## SnVF₂ [C2/m]
r2SCAN+U+rVV10 results
ħω_p: 5.43 eV
root-mean-square Fermi velocity: 11.1 ×10⁵ m/s
resistivity–mean free path product (ρλ): 20.6 ×10⁻¹⁶ Ω m²
minimum plasma frequency: 0.37 eV
largest principal plasma frequency: 7.18 eV
ρλ product along the best axis: 12.1 ×10⁻¹⁶ Ω m²